* IrNi4 (I4/m), (100) surface, 8.4 Å film: DFT (LDA) density of states within about 0.2 eV of the Fermi energy 1.921 states/eV per atom
* Pd6CuAl2 (Fmmm), (001) surface, 18.2 Å film: HSE03 density of states within about 0.2 eV of the Fermi energy 0.229 states/eV per atom